a mean-field microkinetic model on optB88-vdW//rev-vdW-DF2 (worse than guessing on published processes) predicts that thermal ALD of Rh on Rh(111) from Rh(MeCp)(chd), then H2O (doses: 10 Pa for 2 s then 100 Pa for 10 s, with 5 s purges, chd: 1,3-cyclohexadiene) (remark: this model missed its lab check; the model has no sink for the precursor's carbon, so any that stays limits growth; no growth of Rh, with solid C favoured; that may be false, as this functional puts deposition too far uphill) has a net growth per cycle of rhodium at a deposition temperature of 100 °C of 0.00 atoms/nm², a net growth per cycle of rhodium at a deposition temperature of 200 °C of 0.00 atoms/nm² and a net growth per cycle of rhodium at a deposition temperature of 300 °C of 0.00 atoms/nm².